First-principles data

Calculations on R-3m LaSb<sub>5</sub>O<sub>12</sub>(10-14)/F-43m cadmium sulfide (110) with r2SCAN+rVV10 yield a work per unit area to separate the interface into two free surfaces of 0.798 J m-2, a shortest interfacial contact distance of 1.66 Å and an interface dipole barrier of -0.572 eV. Calculations on P2<sub>1</sub>/c lead sesquioxide (100)/Pm-3m strontium titanate (110) with r2SCAN+rVV10 yield a work per unit area to separate the interface into two free surfaces of 0.758 J m-2, a shortest interfacial contact distance of 2.52 Å and an interface dipole barrier of 0.0399 eV. With r2SCAN+rVV10, we obtain for P2<sub>1</sub> ditellurium pentoxide (001)/P4<sub>2</sub>/mnm magnesium fluoride (101) a work per unit area to separate the interface into two free surfaces of 0.965 J m-2, a shortest interfacial contact distance of 2.00 Å and an interface dipole barrier of -0.0322 eV. With r2SCAN+rVV10, we obtain for Fm-3m palladium(111)/Fm-3m zirconia(111) (remark: this method failed a lab check: work of separation) a work per unit area to separate the interface into two free surfaces of 1.31 J m-2.